r2SCAN predicts that interstitial N at the Σ5 (210)[001] symmetric tilt grain boundary in fcc Cu (one N atom per 0.14 nm² of boundary, pulled along its normal at 0 K with the lateral lattice held, 30-site bicrystal 3.6 Å across at its narrowest with boundaries 12 Å apart, strain counted from the clean bicrystal's length) (remark: not fully relaxed) has a largest interstitial hole radius at 36% strain, measured to the nearest atom centre of 2.6 Å and a max. lateral slip, neighbouring atoms, 36% strain of 3.8 Å.

r2SCAN gives Re substituting for Mo at the Σ5 (310)[001] symmetric tilt grain boundary in bcc Mo (one Re atom per 0.31 nm² of boundary, pulled along its normal at 0 K with the lateral lattice held, 52-site bicrystal 5.2 Å across at its narrowest with boundaries 13 Å apart, strain counted from the clean bicrystal's length) (remark: not fully relaxed) a largest interstitial hole radius at 18% strain, measured to the nearest atom centre of 3.3 Å and a max. lateral slip, neighbouring atoms, 18% strain of 2.4 Å.